Q: What does DFT (r2SCAN) give for RbBa$_3$N$_3$Te$_3$ (space group P2$_1$/c, No. 14)?
A: The density is 4.29 g/cm³, the energy above competing phases is 25 meV/atom and the cohesive energy is 4.12 eV/atom.

Q: What does DFT (r2SCAN) give for Bi$_2$Pd$_3$S$_2$ (space group I2$_1$3, No. 199)?
A: The calculated band gap is 0.00 eV.

Task: estimate the DFT-PBEsol result for {Lu$_{12}$}[Al$_8$](Al$_6$Ga$_6$)O$_{48}$:Ce phosphor.
Answer: lattice constant of the host 11.908 Å

Q: What does DFT (r2SCAN) give for VHfP (space group I4/mmm, No. 139)?
A: The volume is 15.0 Å³/atom.

Q: What does DFT (r2SCAN) give for LaPt3Zn2 (space group P6/mmm)?
A: The volume is 18.0 Å³/atom.

Q: What does vdW-DF-cx give for Cs$_2$GeCl$_6$ (space group Fm$\bar{3}$m, No. 225)?
A: The net moment is 0.00 μB/atom.

Q: What does the study of a defect in HSE06 (on r2SCAN's structures) give for interstitial H in AcCuSe2 (space group P21/c)?
A: The defect's acceptor level by HSE06, above the valence-band top is 0.75 eV and the defect's deepest level by HSE06, from the nearer band edge is 0.75 eV.

Q: What does DFT (r2SCAN) give for B1 ZrN?
A: The net moment is 0.00 μB/atom.

Task: estimate the DD-r2SCANH with spin-orbit coupling result for BaCa(NO3)4 (space group I-4).
Answer: excess of the least direct gap over the band gap by DD-r2SCANH 0.05 eV

Task: estimate the DFT (r2SCAN) result for Ac$_2$PdO$_4$ (space group I4/mmm, No. 139).
Answer: net moment 0.00 μB/atom

Task: estimate the r2SCAN+rVV10 result for ThBi$_2$O$_5$ (space group R$\bar{3}$m, No. 166).
Answer: volume 14.9 Å³/atom

Q: What does hybrid DFT (HSE06) give for Cs$_2$CuS$_2$H (space group C2/m, No. 12)?
A: The calculated band gap is 2.65 eV.

Task: estimate the VASP (PBEsol with hybrid band edges) result for ZnSe–ZnTe mixed crystal with 50% ZnTe and Li impurities at a density of 10^18 cm⁻³ (growth conditions: 600 °C, anion share 0.5).
Answer: log10 of the holes per cm³ 15.05, log10 of the compensating charge per cm³ 17.68, log10 of the solubility per cm³ 19.89 and supersaturation -0.269 eV

Q: What does our DFT code (PBEsol with a tuned U) give for h⁺ in SnO$_2$ (rutile) at +0.7% and 0% strain?
A: The self-trapping energy is 0.155 eV, the hopping barrier is 0.397 eV and the optical depth is 1.52 eV.

Q: What does r2SCAN+rVV10 give for SnGaBa (space group P6$_3$/mmc, No. 194)?
A: The volume is 31.3 Å³/atom.

Q: What does r2SCAN+rVV10 give for RhNbSb (space group Pnma, No. 62)?
A: The largest atomic moment is 0.44 μB, the magnetisation is 0.00 T, the size of the spin polarisation at Fermi level is 0.0 % and the lead of parallel spins over the best other order is -11 meV per magnetic atom.